DFT results

Q: What does r²SCAN give for Cs2CrTe3O12 in R-3m?
A: The field gradient Vzz (Cs) is 0.94 ×10²¹ V/m², the field gradient's asymmetry (Cs) is 0.05, the quadrupole coupling size (Cs) is 0.078 MHz, the highest NQR line (Cs) is 0.017 MHz, the field gradient Vzz (Cr) is -7.27 ×10²¹ V/m² and the field gradient's asymmetry (Cr) is 0.65.

Q: What does r²SCAN give for CaGe2NiRu in I-4m2?
A: The field gradient Vzz (Ca) is -1.83 ×10²¹ V/m², the field gradient's asymmetry (Ca) is 0.00, the quadrupole coupling size (Ca) is 1.81 MHz, the highest NQR line (Ca) is 0.387 MHz, the field gradient Vzz (Ni) is -0.84 ×10²¹ V/m² and the field gradient's asymmetry (Ni) is 0.00.